r²SCAN+rVV10 predicts that Cs$_3$PaNp$_2$S$_6$ [C2/m] has an average Bader charge of Cs of 0.75 e, an average Bader charge of Pa of 2.14 e, an average Bader charge of Np of 1.81 e and an average Bader charge of S of -1.34 e.
r²SCAN+rVV10 predicts that LiMnUSe4 [Imma] has an average Bader charge of Li of 0.89 e, an average Bader charge of Mn of 1.19 e, an average Bader charge of U of 1.99 e and an average Bader charge of Se of -1.02 e.
r²SCAN+rVV10 gives C$_{24}$H$_{16}$O$_4$ [C2] an average Bader charge of C of 0.15 e, an average Bader charge of H of 0.08 e and an average Bader charge of O of -1.19 e.
r²SCAN+U gives KLiPuBr5 [C2/c] an average Bader charge of K of 0.88 e, an average Bader charge of Li of 0.90 e, an average Bader charge of Pu of 1.96 e and an average Bader charge of Br of -0.75 e.
DFT (r2SCAN) gives SrIrAl$_5$ [P4/mmm] an average Bader charge of Sr of 1.08 e, an average Bader charge of Ir of -4.98 e and an average Bader charge of Al of 0.78 e.
DFT (r2SCAN) predicts that Li2Mg3Si2 [R3m] has an average Bader charge of Li of 0.85 e, an average Bader charge of Mg of 1.52 e and an average Bader charge of Si of -3.14 e.
DFT (r2SCAN) predicts that LiBiMgO4 [Imma] has an average Bader charge of Li of 0.91 e, an average Bader charge of Bi of 2.53 e, an average Bader charge of Mg of 1.75 e and an average Bader charge of O of -1.30 e.
r²SCAN+rVV10 gives FrMnAs [P4/nmm] an average Bader charge of Fr of 0.67 e, an average Bader charge of Mn of 0.81 e and an average Bader charge of As of -1.48 e.
DFT (r2SCAN) gives LaY$_2$Al$_9$ [R$\bar{3}$m] an average Bader charge of La of 1.19 e, an average Bader charge of Y of 1.40 e and an average Bader charge of Al of -0.44 e.
DFT (r2SCAN) predicts that CaPdGa$_3$ [I4mm] has an average Bader charge of Ca of 1.42 e, an average Bader charge of Pd of -1.09 e and an average Bader charge of Ga of -0.11 e.
DFT (r2SCAN) gives LaTa$_2$Co$_9$ [R$\bar{3}$m] an average Bader charge of La of 1.28 e, an average Bader charge of Ta of 1.01 e and an average Bader charge of Co of -0.37 e.
DFT (r2SCAN) gives CoNiZnAl [F-43m] an average Bader charge of Co of -0.89 e, an average Bader charge of Ni of -1.06 e, an average Bader charge of Zn of 0.12 e and an average Bader charge of Al of 1.82 e.
r²SCAN+rVV10 gives K2UTe2Se [C2/m, #12] an average Bader charge of K of 0.79 e, an average Bader charge of U of 1.85 e, an average Bader charge of Te of -1.12 e and an average Bader charge of Se of -1.19 e.
DFT (r2SCAN) predicts that YBiO2F2 [P-4m2] has an average Bader charge of Y of 2.34 e, an average Bader charge of Bi of 2.04 e, an average Bader charge of O of -1.35 e and an average Bader charge of F of -0.84 e.
DFT (r2SCAN) gives Ni$_2$PdSi [Cmcm] an average Bader charge of Ni of -0.16 e, an average Bader charge of Pd of -0.37 e and an average Bader charge of Si of 0.69 e.
DFT (r2SCAN) gives NaTl$_2$SbO$_6$ [R3] an average Bader charge of Na of 0.88 e, an average Bader charge of Tl of 1.62 e, an average Bader charge of Sb of 3.01 e and an average Bader charge of O of -1.19 e.
r²SCAN+U+rVV10 gives CuMn$_5$Br$_{12}$ [C2/m] an average Bader charge of Cu of 0.86 e, an average Bader charge of Mn of 1.35 e and an average Bader charge of Br of -0.63 e.
DFT (r2SCAN) predicts that AgAu [I41/amd] has an average Bader charge of Ag of 0.22 e and an average Bader charge of Au of -0.22 e.
DFT (r2SCAN) gives Pt$_5$Cu$_6$Ag [Cmmm] an average Bader charge of Pt of -0.46 e, an average Bader charge of Cu of 0.37 e and an average Bader charge of Ag of 0.06 e.
DFT (r2SCAN) gives LaNiZn [P$\bar{6}$2m] an average Bader charge of La of 1.25 e, an average Bader charge of Ni of -0.94 e and an average Bader charge of Zn of -0.31 e.
DFT (r2SCAN) gives MgPd14Ag [Amm2] an average Bader charge of Mg of 1.62 e, an average Bader charge of Pd of -0.11 e and an average Bader charge of Ag of -0.04 e.
DFT (r2SCAN) gives ZrNb$_4$Ir$_5$ [P4/mmm] an average Bader charge of Zr of 1.51 e, an average Bader charge of Nb of 1.26 e and an average Bader charge of Ir of -1.31 e.
DFT (r2SCAN) gives Ti$_8$O$_2$N$_3$ [C2/m] an average Bader charge of Ti of 1.11 e, an average Bader charge of O of -1.51 e and an average Bader charge of N of -1.95 e.
r²SCAN+rVV10 predicts that C$_{11}$H$_{23}$Cl$_2$NSi$_2$Ti [P$\bar{1}$] has an average Bader charge of N of -2.03 e, an average Bader charge of H of 0.04 e, an average Bader charge of Ti of 1.98 e, an average Bader charge of Si of 2.98 e, an average Bader charge of C of -0.51 e and an average Bader charge of Cl of -0.63 e.
DFT (r2SCAN) gives SrZnUO$_5$ [C2/c] an average Bader charge of Sr of 1.67 e, an average Bader charge of Zn of 1.34 e, an average Bader charge of U of 3.00 e and an average Bader charge of O of -1.20 e.
DFT (r2SCAN) predicts that Ca$_2$OsH$_6$ [Fm$\bar{3}$m] has an average Bader charge of Ca of 1.50 e, an average Bader charge of Os of -0.08 e and an average Bader charge of H of -0.49 e.
DFT (r2SCAN) gives BaAg$_2$AlF$_8$ [P$\bar{1}$] an average Bader charge of Ag of 1.05 e, an average Bader charge of Ba of 1.76 e, an average Bader charge of Al of 2.63 e and an average Bader charge of F of -0.81 e.
r²SCAN+rVV10 predicts that TlAgSnBr6 [P-31c] has an average Bader charge of Tl of 0.72 e, an average Bader charge of Ag of 0.55 e, an average Bader charge of Sn of 1.78 e and an average Bader charge of Br of -0.51 e.
DFT (r2SCAN) gives KUSbO$_6$ [Ima2] an average Bader charge of K of 0.90 e, an average Bader charge of U of 3.05 e, an average Bader charge of Sb of 3.11 e and an average Bader charge of O of -1.18 e.
DFT (r2SCAN) predicts that Ti2PdN [Cmcm] has an average Bader charge of Ti of 1.51 e, an average Bader charge of Pd of -1.10 e and an average Bader charge of N of -1.91 e.
DFT (r2SCAN) gives AgMo6Se8 [R-3] an average Bader charge of Ag of 0.45 e, an average Bader charge of Mo of 0.86 e and an average Bader charge of Se of -0.70 e.
DFT (r2SCAN) gives Nd4GaSbS9 [Aea2] an average Bader charge of Nd of 1.97 e, an average Bader charge of Ga of 1.34 e, an average Bader charge of Sb of 1.22 e and an average Bader charge of S of -1.16 e.